Calculations on the Ga₃AlBAs₅ (010) surface (Cm, no. 8) (7.7 Å film) with mBEEF (remark: doubtful: it includes the strain energy of another functional's geometry) yield an E_surf of 0.64 J/m².
With r²SCAN, we obtain for the LaCuNiGe₂ (100) surface (P4/nmm, no. 129) (6.3 Å film) an E_surf of 1.37 J/m².
Calculations on a substitutional Mo impurity (16-fold site) in niobium (P6₃/mmc, no. 194) (1 in 36) with r²SCAN+rVV10+SOC (remark: doubtful: it includes the strain energy of another functional's geometry) yield a ΔE_sub of 0.86 eV.
With PBEsol, we obtain for InGaBi₂ (I4̄2d, no. 122) a lowest optical phonon frequency at Γ (imaginary shown as negative) of 22.63 1/cm.
With WC, we obtain for 2H-gold (remark: doubtful) a DOS within ~0.4 eV of E_F of 0.316 states/eV per atom.
With PET-OMAD-S (machine-learned potential), we obtain for Ti₂TaSi₄Ge₂ (C2, no. 5) a Voigt–Reuss–Hill shear modulus of 103.1 GPa, an E_Hill of 250.1 GPa, a highest Γ-point phonon frequency of the simulation cell of 371.3 1/cm, an E_mix (ref. Ti₂TaGe₆ and Ti₂TaSi₆, both C222) of 9.766 meV atom⁻¹, a polycrystalline Poisson's ratio ν (Hill average) of 0.213 and a longitudinal sound velocity v_l (polycrystalline) of 6.446 km s⁻¹.
Calculations on MnSbTe (P3m1) with rVV10 (remark: without LO-TO splitting) yield an ω_max(Γ) of 215 1/cm.
With HSE12+SOC, we obtain for a sheet of ZnSbI (Cmcm) (1 layer) an IP of 5.34 eV.
With HSE06, we obtain for the neutral S vacancy in CdHg₃S₂Te₂ (Amm2, no. 38) (32-atom cell) a calculated maximum bandgap in the neighbourhood of the Fermi energy of 0.961 eV and a calculated energy separation between the highest filled and lowest empty states of 0.961 eV.
With r²SCAN+SOC, we obtain for Sc3Ru3Ge2Si (P-62m) a calculated bandgap energy of 0.00 eV.
Calculations on Hf₂Ti₂P₅ (C2/m, no. 12) with PBEsol yield a 589 nm reflectivity of 46.15 %, a n(589 nm) of 3.274, an optical extinction coefficient at a wavelength of 589 nm of 2.461, a n(193 nm) of 1.605 and an optical extinction coefficient at a wavelength of 193 nm of 2.179.
Calculations on the NbW₃Mo₆ (010) surface (P2₁/m, no. 11) (6.7 Å film) with PBEsol yield an E_surf of 3.31 J/m².